Simulation summary

| formula | space group | method | shortest Nb–Rh distance [Å] | shortest Rh–Bi distance [Å] | shortest Li–Rh distance [Å] |
|---|---|---|---|---|---|
| LiNb<sub>3</sub>Rh<sub>4</sub>Bi<sub>4</sub> | I-42m, No. 121 | r2SCAN | 2.63 | 2.66 | 2.90 |